DFT (PBEsol) gives PuO [R-3m, No. 166] (uniaxially strained by +2.4% along [1-100]) a net spin moment of 0.00 μB per atom.
DFT (PBEsol) gives GdCoGe$_3$ [Pmn2$_1$, No. 31] an enthalpy of formation of -0.58 eV atom⁻¹.
DFT-LDA predicts that CrN [I4/mmm, No. 139] (uniaxially strained by -3% along [100], zero transverse strain) has a calculated energy band gap of 0.00 eV.
r2SCAN meta-GGA predicts that SrNiPdSn2 [P4/nmm] has an enthalpy of formation of -0.58 eV atom⁻¹.